Calculated properties

- HN(CH3)2 adsorbed on Si-terminated ZrSi2(021) (axes c < a < b): rev-vdW-DF2 (remark: this method missed its lab check on binding energies) free energy of adsorption with harmonic vibrational contributions at 200 °C and 10 Pa 0.25 eV, free energy of adsorption with harmonic vibrational contributions at 300 °C and 10 Pa 0.50 eV, free energy of adsorption with harmonic vibrational contributions at 400 °C and 10 Pa 0.76 eV
- monoclinic gallium oxide, H–Mg defect pair (Hᵢ–Mg_Ga), most stable configuration of each charge state: HSEsol (remark: not checked against measurements) relaxation volume ΔV_rel of the +1 charge state, Fermi energy at the valence band edge 5.3 Å3, relaxation volume (charge state +1, electron reservoir at the CBM) 12.4 Å3
- isolated system of one neutral argon atom and one neutral strontium atom, ΔE = E_pair − ΣE_atom, lowest electronic state identified: scalar-relativistic LDA (remark: not checked against measurements) potential energy of interaction with the atoms 2 Å apart 3.998 eV, potential energy of interaction with the atoms 2.2 Å apart 1.899 eV, potential energy of interaction with the atoms 2.4 Å apart 0.911 eV, potential energy of interaction with the atoms 2.6 Å apart 0.454 eV, potential energy of interaction with the atoms 2.8 Å apart 0.237 eV, potential energy of interaction with the atoms 3 Å apart 0.125 eV
- loss of one H atom from adsorbed MoHOCl₂ to the Mo(110) surface, leaving MoOCl₂* and H*: harmonic transition-state theory on rev-vdW-DF2 (remark: this method missed its lab check on barriers; only an estimate, as no saddle converged) log10(k_rev/s⁻¹) at 300 °C, per site at unit coverages 11.2
- gas-phase dissociation SiH(OMe)2 → Si(OMe)2 + H: ωB97M-V//ωB97X-D3(BJ) (remark: not checked against measurements) bond dissociation energy (BDE) at 0 K 1.55 eV
- amorphous In-Zn mixed oxide with a molar In-to-Zn ratio of 1:3, O atom (neighbours Zn at 2.07 Å (which has 4 O), In at 2.14 Å (6 O), In at 2.18 Å (6 O), In at 2.18 Å (6 O)), quenched sample no. 4, free of defects, convolved with a 1 eV broadening function, energies calibrated on the observed peak of ZnO: r2SCAN with half a core hole (remark: such values missed their lab check; a learned potential made the glass) E_onset (O K-edge, σ = 0.25 Mb) 531.75 eV, centroid energy of the O K-edge absorption spectrum between 528 and 548 eV 538.47 eV, energy position of peak 1 of 3 in the O K-edge X-ray absorption near-edge structure 534.3 eV, energy position of oxygen K-edge XANES peak 2 of 3 538.0 eV, energy position of peak 3 of 3 in the O K-edge absorption spectrum 540.1 eV
- indium phosphide (InP), P self-interstitial, charge 0, spin 1/2, about Cs symmetry, nucleus: In with 5 P at 2.53 to 2.93 Å, 2.93 Å from the atom with the most spin, mean of 2 alike: DD-PBE0 on HSE06 geometries (remark: the isotropic part lacks core polarization) ¹¹⁵In isotropic hyperfine constant -15.7 MHz, axial hyperfine parameter b for indium-115 (with A∥ = a + 2b) -4.92 MHz
- the gas-phase reaction [W(OH)5]2 → 2 W(OH)5: a collision-limit estimate on PBE0-D3(BJ) (remark: not checked against measurements; a ground state's spin is unsure) common logarithm of an upper bound on the high-pressure-limit rate constant in s⁻¹ at 200 °C 10.3, common logarithm of an upper bound on the high-pressure-limit rate constant in s⁻¹ at 300 °C 12.1
- a-SiO₂ (4.1 OH/nm²), O atom (in a molecule with no bond to the surface; bonded to H and C; donating an H bond to O) of intact adsorbed acetic acid, coverage 0.69 × 10¹⁴ cm⁻²: r2SCAN on r2SCAN+rVV10 geometries (remark: one small patch, and a learned potential made the glass; the surface is metastable, as it has a lower form) Bader atomic charge q(O) in the electronic ground state -1.23 e, q_Bader(O) with the core hole (hole charge included) -0.91 e, adsorbate's uptake of Bader electrons in response to core ionisation (overstates the charge transfer) 0.10
- amorphous In-Ga-Zn oxide (In:Ga:Zn = 5:1:3), O atom (bonded to 3 In; 1.51 Å from the defect) at interstitial H (charge -1; as a hydroxyl; nearest metals Zn at 2.4 Å, In at 2.6 Å, In at 2.7 Å, In at 2.7 Å and In at 2.8 Å): HSE06 on r2SCAN geometries (remark: such values missed their lab check; a learned potential made the glass; it may ionize in a larger cell; metals trap two of the electrons, and in HSE06 such forms are almost never as stable as charge +1) ¹⁷O quadrupole coupling constant (C_Q) 3.93 MHz
- the gas-phase ion-pair formation e⁻ + ZnCl2(NCMe) → ZnCl2⁻ + MeCN⁺ + e⁻, NCMe: acetonitrile: r2SCAN-D4//ωB97X-D3(BJ) (remark: not checked against measurements) reaction threshold energy from thermochemistry at 0 K 11.12 eV
- SiFN(CH₃)₂* → SiN(CH₃)₂* + F* on Co/Si-terminated CoSi(100): optB88-vdW//rev-vdW-DF2 (remark: not checked against measurements) energy of reaction with all species adsorbed separately 0.60 eV
- amorphous In-Ga-Zn oxide (In:Ga:Zn = 4:2:3), Zn atom (bonded to 4 O at 1.86 to 2.05 Å), defect-free, quenched sample 4: DFT (r2SCAN) (remark: such values missed their lab check; a learned potential made the glass) ⁶⁷Zn C_Q -23.8 MHz, electric field gradient asymmetry parameter 0.15
- amorphous InGaZnO4 of low density (5.24 g/cm³), Ga atom (bonded to 4 O; 3.98 Å from the defect) at interstitial H (charge -1; as H on metal; nearest metals In at 1.8 Å, Zn at 2.0 Å, Zn at 2.4 Å, Zn at 2.5 Å and In at 3.2 Å): DFT (r2SCAN) (remark: not checked against measurements; a learned potential made the glass; usually not the lowest form at this charge; without the cell's charged background, about 0.2 eV higher per unit of positive charge; with the core hole its sign may differ) Ga 1s binding energy shift in the initial-state approximation, relative to the Ga mean in the pristine film -0.03 eV, Ga 1s BE shift (initial state only, same atom, defective minus pristine) -0.22 eV
- monoclinic zirconia, vacancy on the O sublattice, charge +1, spin 1/2, on the O site with 3 Zr at a mean 2.09 Å, about C1 symmetry, nucleus: Zr with 6 O at 2.04 to 2.26 Å, 3.47 Å from the atom with the most spin: PBEsol on HSE06 geometries (remark: not checked against measurements) quadrupolar coupling constant of ⁹¹Zr -43.1 MHz
- adsorbate-free Ge(100) with buckled Ge-Ge dimers in a p(2×2) arrangement, surface Ge atom (bonded to 3 Ge, and to N of the adsorbate; 0.6 Å below the adsorbate-free surface's top heavy atom) beside reacted NF3 (split into F2N (on Ge) and F (on Ge)), coverage 0.78 × 10¹⁴ cm⁻²: HSE06 ΔSCF on r2SCAN+rVV10 geometries (remark: a 3p hole stands in for the 3d one; other products may be lower) Ge 3d5/2 XPS peak position on a binding-energy scale zeroed at the adsorbate-free surface's vacuum level and calibrated with one measured line 34.15 eV, ΔBE(Ge 3d5/2) vs. the substrate peak 0.33 eV
- a-InGaZnO (In:Ga:Zn = 1:1:2) with one O atom replaced by N, O site, original bond lengths 1.97 Å (Zn) and 2.12, 2.17, 2.30 Å (In): hybrid DFT (HSE06) (remark: a learned potential made the glass; not checked against measurements, and a related check on crystals missed; a single hole may be bound too weakly; one site in one model) effective electron–electron correlation energy U -0.31 eV
- Σ5 (310)[001] symmetric tilt GB in CsCl-type NiAl with Ni on Al sites, boundary loaded with 1.29 solute atoms per nm²: DFT (r2SCAN) smallest distance between an nickel atom and any aluminum atom 2.33 angstrom, shortest Ni-Ni contact 2.47 angstrom, increase in normal expansion over the pure, solute-free grain boundary -0.04 angstrom
- reaction Co(CO)3(NO)(g) + 2/3 Si3H8(g) → CoSi2(s) + 3 CO(g) + 1/6 H2(g) + NH3(g) + H2O(g): rev-vdW-DF2 (remark: this method missed its lab check, putting depositions too far uphill) electronic energy change of the reaction, ΔE -2.25 eV, free energy of reaction, ΔG_r, at 200 °C and a partial pressure of 1 bar for each gas -4.07 eV, free energy of reaction, ΔG_r, at 300 °C and a partial pressure of 1 bar for each gas -4.49 eV, free energy of reaction, ΔG_r, at 400 °C and a partial pressure of 1 bar for each gas -4.90 eV
- amorphous Ga-Zn mixed oxide with a molar Ga-to-Zn ratio of 1:1, Ga atom (neighbours O at 1.82, 1.82 and 1.87 Å; nearest metal Zn at 2.71 Å; 1.87 Å from the defect) at an O vacancy (charge +1; the missing O was bonded to 2 Ga and 1 Zn; nearest metals Ga at 1.9 Å, Zn at 2.2 Å, Ga at 2.9 Å, Ga at 3.0 Å and Ga at 3.6 Å): LAK on r2SCAN geometries (remark: a learned potential made the glass; this form is never the stable one in HSE06) s-orbital spin population in the atom's PAW sphere 0.039 electrons, n_p↑ − n_p↓ within the atomic PAW sphere 0.071 electrons, d spin density integrated over the atom's PAW sphere 0.014 electrons
- HZO (HfZrO₄) in #65, substitutional Gd on the Hf site, μ_i = μ_i(pure element) for every species: hybrid DFT (HSE06) (remark: a lower state may be missing; a hybrid suits this metal reservoir poorly; the guest's 4f shell is frozen; not checked against measurements) defect formation energy at mid-gap 1.37 eV, preferred defect charge q with the electron chemical potential at mid-gap -1 e, formation energy at the VBM for charge state +1 3.35 eV, formation energy at the VBM for charge state -1 4.03 eV
- clean TiN(100) slab, surface N atom (bonded to 5 Ti, and to Ga of the adsorbate; level with the adsorbate-free surface's top heavy atom) beside intact adsorbed GaMe3, coverage 0.86 × 10¹⁴ cm⁻²: r2SCAN ΔSCF on r2SCAN+rVV10 geometries (remark: its lab check passed, but had no case like this) N 1s binding energy (referenced to the Fermi level, calibrated to one measured line) 397.18 eV, ΔBE(N 1s) vs. the substrate peak -0.04 eV, N 1s BE shift from the substrate line (initial-state part only) -0.04 eV, screening component of the substrate-referenced nitrogen 1s binding-energy shift 0.00 eV
- Cl-covered Si(001)-2×1, reaction GeH4(g) + Cl* → H* + GeH3Cl(g) (exchange with a surface group; the two bonds swap partners) at a surface Ge atom next to Si, 2.36 nm² cell: r2SCAN+rVV10 (remark: not checked against measurements) adsorption energy before reaction, E(adsorbed) − E(separated) -0.14 eV, reaction energy from separated reactants to separated products 0.02 eV, reaction energy from separated reactants to adsorbed products, before desorption 0.05 eV, desorption energy of the gaseous product -0.03 eV
- wurtzite Al₀.₆₇Sc₀.₃₃N co-doped with Si on 2.08% of cation sites and C on 2.08% of anion sites, stress-free, Al₃₁Sc₁₆SiCN₄₇ SQS supercell, one configuration: r2SCAN+rVV10 ECN of Al 4.0, average first-shell bond length of Al 1.907 angstrom, ECN of Sc 4.0, average first-shell bond length of Sc 2.079 angstrom, ECN of Si 4.0, average first-shell bond length of Si 1.798 angstrom
- sapphire (alumina), substitutional Zn on the Al site, -1 charge state, 1 × 10²⁰ defects per cm³, excluding phonon scattering by free carriers: PBEsol (partly with r2SCAN force constants) + T-matrix and Boltzmann transport (remark: the same calculation in r2SCAN missed its lab check on dopants that give free carriers) mode-averaged phonon scattering rate at 2 THz due solely to defect-induced mass disorder 0.19 ns⁻¹, mode-averaged phonon scattering rate at 3 THz due solely to defect-induced mass disorder 1.2 ns⁻¹, mode-averaged phonon scattering rate at 4 THz due solely to defect-induced mass disorder 6.1 ns⁻¹, mode-averaged phonon scattering rate at 6 THz due solely to defect-induced mass disorder 100 ns⁻¹, mode-averaged phonon scattering rate at 8 THz due solely to defect-induced mass disorder 76 ns⁻¹, mode-averaged phonon scattering rate at 12 THz due solely to defect-induced mass disorder 34 ns⁻¹
- clean Ru(0001) surface, reaction [C2H5O]* + MoO2Cl2 → Cl* + [C2H5O]MoO2Cl at a full inhibitor layer of ethanol (bound by EtOH → C2H5O* + ½ H2; 5.7 per nm²), surface cell area 1.57 nm²: optB88-vdW//r2SCAN+rVV10 (remark: not checked against measurements) reaction energy before product desorption, relative to the separated reactants -1.13 eV, reaction energy from the separated reactants to the separated products -0.05 eV
- cubic (B1) AlN with 4.17% cation-site Ca and 4.17% anion-site O substitution, stress-free, Al₄₆Ca₂N₄₆O₂ SQS supercell, one configuration: HSE06 on r2SCAN+rVV10 geometries (remark: not checked against measurements) valence-band-edge shift from the wurtzite phase, referenced to the anions 0.64 eV, conduction-band offset relative to the wurtzite phase, aligned at the anions 1.21 eV
- gaseous OsCl3, name: osmium trichloride: binary-encounter-Bethe (BEB) theory on Hartree-Fock orbitals with an ωB97M-V threshold (remark: not checked against measurements; Hartree-Fock's electronic state may differ from DFT's) maximum total electron-impact ionization cross section 13.4 Å², electron kinetic energy at the ionisation cross-section peak (E_peak) 74 eV
- the gas-phase dissociative ionization e⁻ + Mo(NtBu)2F2 → Mo(NtBu)F2 + NtBu⁺ (rearranged) + 2 e⁻: B2GP-PLYP-D3(BJ)//ωB97X-D3(BJ) (remark: not checked against measurements; the double hybrid and the other functionals disagree) reaction threshold energy from thermochemistry at 0 K 11.19 eV
- Na3AgIn2 in Fd-3m, r2SCAN structure: LAK + Boltzmann transport with a constant mean free path (remark: the same calculation in r2SCAN missed its lab check; may not be converged) 295 K Hall concentration (unsigned, from the mean Hall coefficient) 1.38 ×10²² cm⁻³, Hall mobility at 295 K divided by the mean free path in nm 1.45 cm²/Vs
- gas-phase ion-pair formation e⁻ + TiCpH3 → TiH3⁺ (rearranged) + Cp⁻ + e⁻: B2GP-PLYP-D3(BJ)//ωB97X-D3(BJ) (remark: not checked against measurements) reaction threshold energy from thermochemistry at 0 K 9.33 eV
- a-HfO₂ (6.7 OH/nm²), C atom (bonded to 3 H and N; one of 2 alike) of intact adsorbed SiMe3(NMe2), coverage 0.84 × 10¹⁴ cm⁻²: r2SCAN ΔSCF on r2SCAN+rVV10 geometries (remark: not checked against measurements; one small patch, and a learned potential made the glass) XPS chemical shift of C 1s with respect to C bonded to 3 H and one N in gaseous (dimethylamino)trimethylsilane -1.10 eV, C 1s core-level shift in the initial-state approximation, referenced to C bonded to 3 H and N in gaseous Me3SiNMe2 0.19 eV, final-state (relaxation) part of the C 1s binding-energy shift vs C bound to 3 H and one N in gaseous (dimethylamino)trimethylsilane -1.29 eV